First-principles data

With r2SCAN, we obtain for an O atom (bonded to 1 In, 1 Ga and 1 Zn; 3.14 Å from the defect) at interstitial H (charge +1; as a hydroxyl; nearest metals Ga at 2.3 Å, In at 2.7 Å, In at 2.8 Å, Ga at 2.8 Å and In at 3.0 Å) in am-InGaZnO4 (remark: not checked against measurements; a learned potential made the glass; without the cell's charged background, about 0.2 eV higher per unit of positive charge; with the core hole its sign may differ) an initial-state O 1s binding-energy shift (relative to its element's mean in the defect-free film) of -0.11 eV and an initial-state O 1s binding-energy shift (relative to the same atom without the defect) of 0.08 eV.